| Crystal | Space group | Case | Method | Remark | Result | lab value |
|---|---|---|---|---|---|---|
| Ir2Ni2SiGe3 | Pm | - | PET-OMat-S (machine-learned potential) | - | minimum optical phonon frequency ω_min at the Γ point (imaginary modes negative) 92.79 1/cm | - |
| KLaZr2O6 | P4/mmm | on the lattice of KLaTi2O6 | DFT-PBE | without LO-TO splitting | highest Γ-point phonon frequency 983 1/cm | - |
| SrTiO3 | Pm-3m | on the lattice of SrHfO3 | GW (G0W0 from LDA) | - | calculated band gap E_g 2.74 eV | unstrained SrTiO3 (Pm-3m): band gap 3.2 eV (298 K) |
| tetragonal BaCaSn2O6 | P4/mmm, no. 123 | - | DFT-PBEsol | - | CBM effective mass 0.19 mₑ | - |
| TaMo | Cmmm | +2.25% biaxial strain in the (100) plane, other dimensions held | DFT-PBE | - | mean density of states in a window of roughly ±0.2 eV centred on E_F 0.783 states/eV per atom; average electron speed at the Fermi level 6.121 10⁵ m/s; strain energy E_s 26.25 meV atom⁻¹; half-trace of the in-plane stress tensor (compression negative) 10.38 GPa | - |
| hexagonal Y2Li2MgSn | P-6m2, no. 187 | - | DFT-PBE | - | average volume per atom 24.4 Å3/atom | - |
| orthorhombic BaCaPI | Pmm2, no. 25 | - | DFT-PBE | - | CBM effective mass 0.35 mₑ | - |
| vacancy-ordered double perovskite Rb2SnBr6 | - | - | DFT-PBE | - | average volume per atom 37.0 Å3/atom | - |